DFT results

Within r2SCAN on HSE06 geometries, a vacancy on the C sublattice adjacent to a P atom occupying a Si lattice site in 3C-silicon carbide (F-43m, cubic) (3C polytype, charge +2, spin 1/2, about C3v symmetry, nucleus: Si with 4 C at 1.88 to 1.91 Å, 6.27 Å from the atom with the most spin, mean of 3 alike) is found to have a Voronoi atomic spin population ρ of 0.005 electrons.
Within r2SCAN, a Cu atom occupying a Si lattice site in orthorhombic silicon carbodiimide nitride (Aea2, orthorhombic) (remark: the spin is unsure) is found to have an unpaired-spin count for q = +2 of 1, an unpaired-spin count for q = +1 of 0.0, an unpaired-spin count for q = 0 of 3, an unpaired-spin count for q = -1 of 2, an unpaired-spin count for q = -2 of 1 and an unpaired-spin count for q = -3 of 0.0.
Within r2SCAN, H_i near the a-Al2O3/bixbyite In2O3(001) interface (0.9 Å into the bixbyite In2O3 from interface 1, bonded to 1 O at charge +1, bonded to 1 Al + 1 In at charge -1) (remark: one site in one model; shallow levels aren't counted; includes a wider rearrangement of the stack; its depth differs with its charge) is found to have a charge state stable throughout the bixbyite In2O3 bandgap of 1 e.
O interstitial defect in the vicinity of the orthorhombic Hf0.5Zr0.5O2(100)/a-SiO2 interface (1.6 Å into the orthorhombic Hf0.5Zr0.5O2 from interface 2, bonded to 2 Hf + 1 O + 1 Zr at charge +2, bonded to 1 Hf + 2 Zr at charge -2) was studied in HSE06 (remark: one site in one model; the defect moves or rebonds away from this site), where its net spin moment, q = -2 equals 0.00 Bohr magnetons, its length of the shortest bond formed by the O atom, with Hf, charge state -2 equals 1.997 angstrom and its IAO charge of the O atom, charge state -2 equals -0.74 e.